First-principles data

orthorhombic ordered Hf1.5Ti0.5Pt3Ni3 in Fmm2 by DFT-r2SCAN => energy of formation -0.84 eV per atom
As14Be2Te19 in P1, close pair by HSE06+D3(BJ) => computed gap between filled and empty levels 0.000 eV
Li2AcBS4 in I-42m by DFT-HSE06 => lattice constant a 6.333 Å, lattice constant c 7.493 Å, density 4.199 g/cm³, mean distance to the nearest neighbour 2.211 Å, shortest distance between two atoms 1.939 Å
tetragonal LaPdSi in I4_1md by PET-OMAD-S (machine-learned potential) => lowest optical phonon at the zone centre (negative if imaginary) 64.96 cm⁻¹
Ir8Rh2Co in C2/m, (001) surface, 11.6 Å film by BLYP => computed band gap 0.00 eV
tetragonal MgYPd5P2 in P4/mmm by LAK => computed band gap 0.00 eV
rhombohedral ScInSe2 in R-3m by r²SCANh+SOC => volume 25.5 Å³ per atom
trigonal Nb4MoCN4 in P3m1, neutral vacancy on the molybdenum sublattice, pure-element reservoirs, 40-atom supercell by MS-PBEl (remark: doubtful: it includes the strain energy of another functional's geometry) => defect formation energy 4.84 eV
tetragonal Rb2CoF4(001) surface in I4/mmm, slab thickness = 13.7 Å by DFT-r2SCAN => mean distance to the nearest neighbour 2.260 Å, distance between the film's outermost nuclei 10.82 Å, shortest distance between two atoms 1.993 Å
tetragonal perovskite KNbO3, ruthenium-on-niobium substitution, 1/8 substitution by DFT-r2SCAN => substitution energy 7.01 eV
monoclinic ordered Cd0.4Zn0.6S in C2, mercury-on-zinc substitution (site 2 of 2), 1/9 substitution by BEEF-vdW => computed widest gap near the Fermi level 1.520 eV, computed gap between filled and empty levels 1.520 eV
SrCa2Te3 in Immm by DFT-PBEsol => energy of formation -1.66 eV per atom
triclinic ordered Au2C3Se1.5S1.5 in P1 by PET-OMAD-S (machine-learned potential) => bulk modulus 26 GPa
cubic Ba2IrMnO6 in Fm-3m, neutral vacancy on the iridium sublattice, 40-atom supercell by DFT-r2SCAN => mean outward shift of the defect site's first shell of neighbours 0.255 Å, largest shift of a host atom 0.255 Å
tetragonal CsRbK2OI2 in I4mm by DFT-HSE06 => computed widest gap near the Fermi level 2.513 eV, computed gap between filled and empty levels 2.513 eV
orthorhombic ordered BaYSb0.75As0.25 in Amm2 by DFT-PBEsol => volume 33.3 Å³ per atom